| Compound | Space group | System | Theory | Calculated electronic band gap [eV] |
|---|---|---|---|---|
| InAl2N3 | Pmn21 | - | PBE0 | 3.2 |
| Ca4Ga2Al | R-3m | (10-11) surface, 8.7 Å film | PBEsol | 0.0 |
| Sc4InAl | - | thin film exposing the (11-20) face, thickness ≈ 7 Å | r2SCAN | 0.0 |
| KRuO4 | I41/a | (100) surface, 8.5 Å film | PBEsol+DMFT | 0.0 |